Pb$_{5}$S$_{3}$Se$_{2}$ (space group Imm2), (100) surface, 8.6 Å thin film by PBE => CBM depth below vacuum 3.3 eV
Na$_{4}$SnS$_{4}$ (space group P$\bar{4}$2$_{1}$c), (001) surface, 7.0 Å thin film by WC => CBM depth below vacuum 3.6 eV
wurtzite CdSe (space group P6$_{3}$mc), (11$\bar{2}$0) surface, 8.6 Å thin film by PBE => CBM depth below vacuum 4.2 eV [measured: CdSe (hexagonal, P63mc): electron affinity = 4.95 eV]
HfNF (space group F$\bar{4}$3m), (110) surface, 5.4 Å thin film by AM05 => CBM depth below vacuum 2.0 eV
In4TeSeS2 (space group Cm), sheet, 1 layer by rev-vdW-DF2 (remark: doubtful) => CBM depth below vacuum 4.5 eV
BaCO$_{3}$ (space group Pnma), (001) surface, 13.3 Å thin film by LDA => CBM depth below vacuum 0.7 eV
GeSiO$_{4}$ (space group C222$_{1}$), (110) surface, 15.2 Å thin film by optB88-vdW => CBM depth below vacuum 4.4 eV
hexagonal Lu$_{2}$O$_{3}$, (0001) surface, 5.7 Å thin film by HSE06@PBE => CBM depth below vacuum 2.6 eV [measured: Lu2O3 (Ia-3): electron affinity = 2 eV]
Ge2CO2 (space group I-4m2), sheet, 2 layers by LAK => CBM depth below vacuum 5.7 eV
CsLuS$_{2}$ (space group P6$_{3}$/mmc), (11$\bar{2}$0) surface, 3.9 Å thin film by HSE06@PBE => CBM depth below vacuum 1.7 eV
B$_{2}$NP (space group R3m), (11$\bar{2}$0) surface, 8.6 Å thin film by r²SCAN => CBM depth below vacuum 4.4 eV
Sc2Te3, sheet by PBE => CBM depth below vacuum 4.7 eV
wurtzite CdS (space group P63mc), (10-10) surface, 10.7 Å film by LDA => CBM depth below vacuum 4.7 eV [measured: CdS (P63mc): electron affinity = 4.5 eV]
MnCrAl$_{2}$O$_{4}$Cl$_{4}$ (space group Fmm2), 2D form, 2-layer by rVV10 (remark: doubtful) => CBM depth below vacuum 6.0 eV
KF (space group Fm-3m), (110) surface, 3.8 Å film by PBEsol => CBM depth below vacuum 0.9 eV
Si$_{2}$CGe (space group P3m1), (11$\bar{2}$0) surface, 8.6 Å thin film by PBE => CBM depth below vacuum 4.4 eV